Calculated properties

When Si solute substituting for W at the edge dislocation with Burgers vector 1/2⟨111⟩ in W [#229] (Burgers vector 1/2⟨111⟩, line along ⟨112⟩, glide plane (110), one defect per 7.7 Å of line) is calculated with DFT (PBEsol), the distance of its best site from the core's centre is 0.7 Å.